First-principles data

Task: estimate the rev-vdW-DF2 result for AlBr₂(ads) on Mo(110) (remark: some starts fell apart, so it may be short-lived).
Answer: net Bader charge on the adsorbate 0.04 e, work function change on adsorption (one adsorbate per 1.12 nm²) 0.05 eV and highest harmonic wavenumber of the adsorbate 354 cm-1

Q: What does ωB97M-V//ωB97X-D3(BJ) give for the gas-phase dissociative electron attachment e⁻ + AsH2(NHtBu) → AsH(NHtBu)⁻ + H (remark: not checked against measurements)?
A: The thermochemical threshold energy at 0 K is 1.95 eV.

Task: estimate the r2SCAN+rVV10 result for an isolated Al₂O₃(001) slab of 6 cation layers built from the θ phase (C2/m) (indexed with a = 11.8 Å, b = 2.9 Å, c = 5.6 Å, (2×1) slab, each surface with 2 adsorbed HCl per 34 Å²) (remark: not checked against measurements).
Answer: mean bond length of Cl bound to 1 cation (at the surface) 2.12 Å, mean Bader charge of Cl bound to 1 cation (at the surface) -0.79 e, mean bond length of O bound to 3 cations (at the surface) 1.78 Å, mean Bader charge of O bound to 3 cations (at the surface) -1.66 e, mean bond length of O bound to 4 cations (at the surface) 1.93 Å and mean Bader charge of O bound to 4 cations (at the surface) -1.68 e

Q: What does CCSD(T)//ωB97X-D3(BJ) give for gaseous LuCl (name: lutetium monochloride) (remark: not checked against measurements; includes a large, rough spin-orbit shift)?
A: The vertical electron affinity is 0.35 eV.